{"formula": "amorphous indium gallium zinc oxide with an atomic ratio of In:Ga:Zn = 2:1:1", "case": "O atom (bonded to 1 In, 1 Ga and 1 Zn; 3.23 Å from the defect) at an O vacancy holding one H (charge -1; as H on metal; the missing O was bonded to 3 In and 1 Zn; nearest metals Zn at 1.7 Å, In at 1.9 Å, In at 2.0 Å, In at 2.4 Å and Ga at 3.7 Å)", "xc": "r²SCAN", "remark": "not checked against measurements; a learned potential made the glass; it may ionize in a larger cell; metals trap two of the electrons, and in HSE06 such forms are almost never as stable as charge +1; without the cell's charged background, about 0.2 eV higher per unit of positive charge; with the core hole its sign may differ", "initial-state ΔBE(O 1s) vs. the O mean in the defect-free film [eV]": -0.35, "initial-state ΔBE(O 1s) vs. the same atom without the defect [eV]": 0.02}
{"formula": "single manganese atom substituted into the molybdenum lattice 2.5 Å beneath the (111) face", "xc": "RPBE on rescaled rev-vdW-DF2 geometries", "remark": "the same calculation in rev-vdW-DF2 missed its lab check on pure metals; its moment differs between functionals, so its structure may too", "E_f(Mn_Mo) referenced to a free Mn atom and solid Mo [eV]": -2.80, "E_segr from a like site at 5.2 Å depth to this site (negative if exothermic) [eV]": -0.15}
{"formula": "single Mg adatom on the Nb(110) surface", "xc": "r2SCAN+rVV10", "shortest distance to an Nb atom at the transition state of the lowest-barrier hop [Å]": 2.85, "height above the topmost atom of the clean surface at the saddle point of the lowest-barrier hop [Å]": 2.36, "atoms-in-molecules (AIM) charge at the saddle point of the minimum-barrier hop [e]": 0.85, "abs(μ_spin) on the adatom (Hirshfeld, easiest-hop saddle) [μB]": 0.00}
{"formula": "amorphous indium gallium zinc oxide with an atomic ratio of In:Ga:Zn = 10:1:1", "case": "O atom (neighbours In at 2.07 Å (which has 5 O), In at 2.08 Å (5 O), In at 2.17 Å (6 O); 2.62 Å from the defect) at an O vacancy (charge 0; the missing O was bonded to 3 In and 1 Zn; nearest metals In at 2.1 Å, In at 2.1 Å, Zn at 2.6 Å, In at 2.9 Å and Zn at 3.7 Å), 1 eV broadening, energy scale calibrated to ZnO's measured peak", "xc": "r2SCAN with half a core hole", "remark": "such values missed their lab check; a learned potential made the glass", "oxygen K-edge XAS onset (0.25 Mb cross-section threshold) [eV]": 530.99, "center of gravity of the O K-edge absorption from 528 to 548 eV [eV]": 538.24, "energy position of peak 1 of 2 in the O K-edge X-ray absorption near-edge structure [eV]": 533.0, "absorption peak position E_peak at the O K edge (peak 2 of 2) [eV]": 539.0}
{"formula": "reactant complex of the gas-phase ligand exchange Pt(MeCp)(CH3)3 + Al(C2H5)3 → Pt(C2H5)(MeCp)(CH3)2 + Al(C2H5)2(CH3)", "case": "singlet", "xc": "r2SCAN-D4//ωB97X-D3(BJ)", "remark": "not checked against measurements", "H_rel (298 K, separated reactants as zero) [kJ mol⁻¹]": -12.2}
{"formula": "zincblende GaAs", "case": "pair made of an As vacancy and a Zn substitutional on Ga, charge -1, spin 1/2, about Cs symmetry, nucleus: As with 4 Ga at 2.44 to 2.49 Å, 2.49 Å from the atom with the most spin, mean of 2 alike", "xc": "HSE", "remark": "this charge is never the stable one", "eQV_zz/h at the ⁷⁵As nucleus [MHz]": 25.3, "quadrupolar asymmetry parameter η_Q": 0.41, "site spin magnetisation (Voronoi-cell integration) [electrons]": 0.060, "s-projected spin magnetization within the atom's PAW sphere [electrons]": 0.006, "atomic p spin population ρ_p (PAW sphere) [electrons]": 0.023, "d-orbital spin population in the atom's PAW sphere [electrons]": 0.002}
{"formula": "gaseous TaCl3(OiPr)2", "case": "name: trichlorodiisopropoxotantalum", "xc": "G0W0@ωB97X-D3(BJ)//ωB97X-D3(BJ)", "remark": "not checked against measurements", "electron binding energy of occupied level 13, numbered downward from the highest with degenerate levels taken together [eV]": 13.6, "electron binding energy of occupied level 14, numbered downward from the highest with degenerate levels taken together [eV]": 13.9, "electron binding energy of occupied level 15, numbered downward from the highest with degenerate levels taken together [eV]": 14.0, "electron binding energy of occupied level 16, numbered downward from the highest with degenerate levels taken together [eV]": 14.3, "electron binding energy of occupied level 17, numbered downward from the highest with degenerate levels taken together [eV]": 14.3, "electron binding energy of occupied level 18, numbered downward from the highest with degenerate levels taken together [eV]": 15.5}
{"formula": "transition state of the gas-phase ligand exchange Nb(N(CH3)2)5 + Si2H6 → NbH(N(CH3)2)4 + CH3N(CH3)SiH2SiH3", "case": "singlet path", "xc": "ωB97X-D3(BJ)", "distance between the Nb and N atoms of the bond being broken [Å]": 2.20, "Mayer bond order of the scissile niobium–nitrogen bond": 0.50, "distance between the Si and H atoms of the bond being broken [Å]": 1.51, "Mayer bond order of the scissile silicon–hydrogen bond": 0.68, "length of the forming Nb–H bond [Å]": 2.06, "Mayer bond order of the incipient Nb···H bond": 0.23}